Simulation summary

HSE06 run on copper hafnium selenide (Cu₂HfSe₃) in P2₁/m finished: calculated layer band gap = 1.16 eV
HSE06 run on CdPoI in C2/m finished: calculated layer band gap = 1.79 eV
HSE06 run on Li₂C₅O₅·2H₂O in C2/c finished: calculated layer band gap = 2.58 eV
HSE06 run on Yb₂Cu₃(TeO₃)₄Cl₄ in P1̄ finished: calculated layer band gap = 3.44 eV
HSE06 run on C₁₈H₁₆CoN₆O₂S₂ in P1̄ finished: calculated layer band gap = 2.95 eV
HSE06 run on sodium bismuth chloride (Na₂BiCl₆) in C2/m finished: calculated layer band gap = 0.93 eV
r²SCAN+rVV10 run on UTe₂I₂ in C2/m finished: calculated layer band gap = 0.87 eV, calculated layer least direct gap = 0.89 eV, calculated layer band gap with spin-orbit coupling = 0.76 eV
HSE06 run on Bi2ZnF12 in P-1 finished: calculated layer band gap = 4.59 eV
r²SCAN+rVV10 run on iron chromium telluride (FeCrTe₄) in P2/m finished: calculated layer band gap = 0.00 eV
HSE06 run on InSeF in C2/m finished: calculated layer band gap = 2.76 eV
HSE06 run on Tl(IO₃)₃ (thallium(III) iodate) in R3̄ finished: calculated layer band gap = 3.95 eV
r²SCAN+rVV10 run on Mn3VSe8 in R-3m finished: calculated layer band gap = 0.00 eV
r²SCAN+rVV10 run on Ra(PF₆)₂ in P1 finished: calculated layer band gap = 8.47 eV, calculated layer band gap with spin-orbit coupling = 8.47 eV
HSE06 run on SnTeSe in C2/m finished: calculated layer band gap = 0.38 eV
HSE06 run on chromium tantalum oxide (Cr₂Ta₂O₁₁) in R3̄m finished: calculated layer band gap = 3.22 eV
r²SCAN+rVV10 run on ordered Mg₀.₅Hg₀.₅Cl₂ in C2/m finished: calculated layer band gap = 3.16 eV, calculated layer band gap with spin-orbit coupling = 3.13 eV